1. Nb4B7C (P-6m2): PET-OMAD-S (machine-learned potential) (remark: doubtful: the cell and its end members may not have kept one structure) mixing energy relative to NbB2 and NbC2 in the P63/mmc structure -21.29 meV per atom
2. Nb4BC7 (P-6m2): RPA@r²SCAN (remark: doubtful: the cell and its end members may not have kept one structure) mixing energy relative to NbB2 and NbC2 in the P63/mmc structure -71.05 meV per atom